Simulation summary

| formula | space group | method | remark | result |
|---|---|---|---|---|
| SrCo2CuO4 | P4/mmm | SevenNet-l3i5 (machine-learned potential) | - | G_VRH 24.74 GPa; VRH-averaged elastic modulus E 66.72 GPa; elastic constant C11 229.4 GPa; elastic constant C12 106.7 GPa; elastic constant C13 13.23 GPa; elastic constant C33 75.74 GPa |
| SnGe2SiO8 | No. 81 | r2SCAN meta-GGA | - | G_VRH 14.16 GPa; VRH-averaged elastic modulus E 35.53 GPa; elastic constant C11 54.22 GPa; elastic constant C12 -10.33 GPa; elastic constant C13 21.96 GPa |
| RaNaSF | No. 129 | PET-MAD-S 1.6 (machine-learned potential) | - | G_VRH 12.69 GPa; VRH-averaged elastic modulus E 34.58 GPa; elastic constant C11 85.74 GPa; elastic constant C12 19.23 GPa; elastic constant C13 31.30 GPa; elastic constant C33 50.05 GPa |
| CaPbF6 | No. 148 | PET-MAD-S 1.6 (machine-learned potential) | - | G_VRH 10.00 GPa; VRH-averaged elastic modulus E 20.37 GPa; elastic constant C11 18.99 GPa; elastic constant C12 -9.47 GPa; elastic constant C13 10.68 GPa; elastic constant C33 37.42 GPa |
| Ti2RhAl8 | No. 123 | SevenNet-0 (machine-learned potential) | - | G_VRH 21.18 GPa; VRH-averaged elastic modulus E 59.57 GPa; elastic constant C11 139.1 GPa; elastic constant C12 76.84 GPa; elastic constant C13 95.91 GPa; elastic constant C33 141.2 GPa |
| Sn4S2SeTe | No. 12 | PET-OMat-S (machine-learned potential) | - | G_VRH 20.44 GPa; VRH-averaged elastic modulus E 53.98 GPa; ν_H 0.321; longitudinal sound velocity v_l (polycrystalline) 3.710 km s⁻¹; speed of sound (shear waves, polycrystal) 1.906 km s⁻¹; Debye temperature Θ_D from the average sound velocity 210.5 K |
| CaRh2O6 | No. 162 | MACE-MPA-0 (machine-learned potential) | - | G_VRH 37.16 GPa; VRH-averaged elastic modulus E 98.31 GPa; elastic constant C11 197.6 GPa; elastic constant C12 91.18 GPa; elastic constant C13 68.52 GPa; elastic constant C33 83.60 GPa |
| Sr2Li2SSeF2 | No. 99 | SevenNet-l3i5 (machine-learned potential) | - | G_VRH 28.62 GPa; VRH-averaged elastic modulus E 72.60 GPa; elastic constant C11 103.7 GPa; elastic constant C12 22.49 GPa; elastic constant C13 34.68 GPa; elastic constant C33 79.84 GPa |
| CaAuCuSi2 | No. 119 | MACE-MPA-0 (machine-learned potential) | - | G_VRH 40.47 GPa; VRH-averaged elastic modulus E 105.9 GPa; elastic constant C11 148.5 GPa; elastic constant C12 33.55 GPa; elastic constant C13 78.07 GPa; elastic constant C33 175.4 GPa |
| Ti3GaB | Pm-3m | PET-OMat-S (machine-learned potential) | - | G_VRH 91.13 GPa; VRH-averaged elastic modulus E 221.0 GPa; elastic constant C11 293.3 GPa; elastic constant C12 45.53 GPa; elastic constant C44 74.07 GPa; ν_H 0.212 |
| HfNbSnC | P-3m1 | SevenNet-l3i5 (machine-learned potential) | - | G_VRH 48.85 GPa; VRH-averaged elastic modulus E 131.1 GPa; elastic constant C11 205.4 GPa; elastic constant C12 95.24 GPa; elastic constant C13 111.0 GPa; elastic constant C33 200.0 GPa |
| BaIn2P2 | No. 166 | DFT (PBEsol) | - | G_VRH 32.61 GPa; VRH-averaged elastic modulus E 81.25 GPa; elastic constant C11 101.8 GPa; elastic constant C12 23.83 GPa; elastic constant C13 32.03 GPa; elastic constant C33 100.1 GPa |
| InB3P2As2 | Amm2 | r2SCAN meta-GGA | - | G_VRH 64.50 GPa; VRH-averaged elastic modulus E 160.8 GPa; ν_H 0.246; Vickers hardness predicted by an empirical model 9.739 GPa; longitudinal sound velocity v_l (polycrystalline) 6.451 km s⁻¹; speed of sound (shear waves, polycrystal) 3.743 km s⁻¹ |
| YScSb | P4/nmm | MACE-MPA-0 (machine-learned potential) | - | G_VRH 42.42 GPa; VRH-averaged elastic modulus E 106.1 GPa; elastic constant C11 108.5 GPa; elastic constant C12 60.87 GPa; elastic constant C13 39.03 GPa; elastic constant C33 142.1 GPa |
| ordered Rb2S0.5Se0.5 | No. 123 | vdW-DF-cx | - | G_VRH 7.50 GPa; VRH-averaged elastic modulus E 19.90 GPa; elastic constant C11 28.79 GPa; elastic constant C12 17.02 GPa; elastic constant C13 12.02 GPa |
| LuB2C2 | No. 140 | PET-MAD-S 1.6 (machine-learned potential) | - | G_VRH 87.46 GPa; VRH-averaged elastic modulus E 222.7 GPa; elastic constant C11 422.1 GPa; elastic constant C12 198.0 GPa; elastic constant C13 44.91 GPa; elastic constant C33 209.3 GPa |
| TiSb2Rh9 | No. 164 | PET-OMAD-S (machine-learned potential) | - | G_VRH 107.4 GPa; VRH-averaged elastic modulus E 275.1 GPa; elastic constant C11 375.9 GPa; elastic constant C12 139.0 GPa; elastic constant C13 115.4 GPa; elastic constant C33 388.1 GPa |
| Cu4TiTe4 | I-42m | DFT (PBEsol) | - | G_VRH 29.06 GPa; VRH-averaged elastic modulus E 75.68 GPa; elastic constant C11 89.67 GPa; elastic constant C12 47.31 GPa; elastic constant C13 50.41 GPa |
| Cs2RbGaF6 | C2/m | PET-MAD-S 1.6+D3(BJ) (machine-learned potential) | - | G_VRH 17.50 GPa; VRH-averaged elastic modulus E 46.01 GPa; highest zone-center phonon frequency of the computed cell 532.1 cm^-1; formation energy referenced to the P-1 phases of Rb3GaF6 and Cs3GaF6 -31.80 meV/atom; ν_H 0.315; longitudinal sound velocity v_l (polycrystalline) 3.709 km s⁻¹ |
| NiGaAl | F-43m | SevenNet-0 (machine-learned potential) | - | G_VRH 29.51 GPa; VRH-averaged elastic modulus E 81.56 GPa; elastic constant C11 147.4 GPa; elastic constant C12 98.56 GPa; elastic constant C44 33.52 GPa; ν_H 0.382 |
| LaRuIrGa2 | No. 119 | PET-OMat-S (machine-learned potential) | - | G_VRH 43.13 GPa; VRH-averaged elastic modulus E 114.9 GPa; elastic constant C11 179.0 GPa; elastic constant C12 92.33 GPa; elastic constant C13 81.56 GPa; elastic constant C33 159.2 GPa |
| Li2Ca2AsP | No. 115 | PET-OMat-S (machine-learned potential) | - | G_VRH 18.13 GPa; VRH-averaged elastic modulus E 46.82 GPa; elastic constant C11 61.44 GPa; elastic constant C12 33.55 GPa; elastic constant C13 17.04 GPa; elastic constant C33 78.09 GPa |
| InGa4N5 | Imm2 | r2SCAN meta-GGA | - | G_VRH 95.60 GPa; VRH-averaged elastic modulus E 243.9 GPa; ν_H 0.276; Vickers hardness predicted by an empirical model 14.44 GPa; longitudinal sound velocity v_l (polycrystalline) 6.990 km s⁻¹ |
| MgMn2P2 | No. 164 | r2SCAN meta-GGA | doubtful | G_VRH 35.48 GPa; VRH-averaged elastic modulus E 90.73 GPa; elastic constant C11 123.8 GPa; elastic constant C12 53.37 GPa; elastic constant C13 30.28 GPa; elastic constant C33 140.0 GPa |